We ran transition-state theory on r2SCAN+rVV10 on (1,3-cyclohexadiene)(p-cymene)ruthenium adsorbed on a full inhibitor layer of aniline (bound by aniline → C6H6N* + ½ H2; 4.5 per nm²), less one molecule per cell, on bare TiN(100) surface (1.78 nm² cell) (remark: not checked against measurements; its electronic state is in doubt; with estimated vibrations) and found that its Arrhenius activation energy of molecular desorption at 250 °C is 0.83 eV, its base-10 logarithm of the Arrhenius A factor for non-dissociative desorption in s⁻¹ at 250 °C is 18.9, its log10 of the rate coefficient for molecular desorption in s⁻¹ at 150 °C is 9.0, its log10 of the rate coefficient for molecular desorption in s⁻¹ at 250 °C is 10.9 and its log10 of the rate coefficient for molecular desorption in s⁻¹ at 350 °C is 12.2.
When Mo(CO)6 adsorbed on W(110), with half a layer of O in threefold hollows (2×1) (1.13 nm² cell) is calculated with transition-state theory on rev-vdW-DF2//r2SCAN+rVV10 (remark: not checked against measurements; a bond of the adsorbed molecule is much longer than in the gas), the Arrhenius activation energy of molecular desorption at 250 °C is 0.68 eV, the log10 of the rate coefficient for molecular desorption in s⁻¹ at 150 °C is 10.8 and the log10 of the rate coefficient for molecular desorption in s⁻¹ at 250 °C is 12.3.